DFT results

Y4Al2O9 (space group P2_1/c), at 300 kelvin | r2SCAN meta-GGA | lattice thermal conductivity 2.2 W/(m K) | isotopically pure lattice thermal conductivity 2.2 W/(m K) | lattice thermal conductivity in 100 nm grains 1.8 W/(m K) | lattice thermal diffusivity 0.96 mm²/s | isochoric heat capacity 2.29 MJ/(m³ K) | heat capacity weighted anharmonic linewidth percent of frequency 3.1
NdTeCl (space group P4/nmm) | r2SCAN+rVV10 and r2SCAN | electron Frohlich coupling 0.944 | electron polaron binding 22 meV | electron polaron mass 0.45 m_e | hole Frohlich coupling 1.06 | hole polaron binding 25 meV | hole polaron mass 0.53 m_e